According to PBEsol, Li8SO3 (Pm-3m, No. 221) has a highest zone-centre vibration of the computed cell of 735.5 cm⁻¹.
At the PBEsol level, ordered ZnTe0.5S0.5 (P-4m2, No. 115) shows a highest zone-centre vibration of the computed cell of 272.6 cm⁻¹ and an energy of mixing from ZnTe and ZnS in the F-43m structure of 63.08 meV/atom.
At the PBEsol level, Sr5Pb3 (I4/mmm) shows a highest zone-centre vibration of the computed cell of 163.3 cm⁻¹.
At the PBEsol level, B4AsN3 (P-43m, No. 215) shows a highest zone-centre vibration of the computed cell of 1138 cm⁻¹ and an energy of mixing from BN and BAs in the F-43m structure of 671.8 meV/atom.
At the PET-OMAD-S (machine-learned potential) level, Zn2CaSr3N4 (Amm2, No. 38) shows a highest zone-centre vibration of the computed cell of 678.9 cm⁻¹ and an energy of mixing from Ca2ZnN2 and Sr2ZnN2 in the I4/mmm structure of 18.69 meV/atom.
At the RPBE level, rhombohedral antimony (R-3m, No. 166) shows a highest zone-centre vibration of the computed cell of 151.5 cm⁻¹.
At the PBEsol level, Pb3GeO8 (Immm) shows a highest zone-centre vibration of the computed cell of 666.0 cm⁻¹ and an energy of mixing from PbO2 and GeO2 in the P42/mnm structure of 59.90 meV/atom.
At the PET-OMAD-S (machine-learned potential) level, ordered Na0.75Li1.25O (P-43m, No. 215) shows a highest zone-centre vibration of the computed cell of 537.0 cm⁻¹.